Calculated properties

Formula & Space group & System & Functional & Mean linear thermal expansion coefficient from 300 to 1600 K by molecular dynamics with a universal interatomic potential [ppm/K] & Thermal expansion anisotropy (max − min over the cell axes) from 300 K to 1600 K in MD with a universal interatomic potential [ppm/K] \\
\hline
Zr3InC & Pm-3m, no. 221 & temperature: 1600 & PET-MAD & 7.8 & 0.0 \\